Within PBEsol, Cs2PbHfSe4 [P2/m] (remark: without LO-TO splitting) is found to have a highest Γ-point phonon frequency of 180 cm⁻¹.
KVBr6 [F-43m] was studied in PBEsol (remark: without LO-TO splitting), where its highest Γ-point phonon frequency equals 210 cm⁻¹.
BeCdZnSe3 [Imm2] was studied in PBEsol (remark: without LO-TO splitting), where its highest Γ-point phonon frequency equals 492 cm⁻¹.
Within PET-OMat-S (machine-learned potential), Sn5SSe3Te [R3m] (remark: without LO-TO splitting) is found to have a highest Γ-point phonon frequency of 199 cm⁻¹.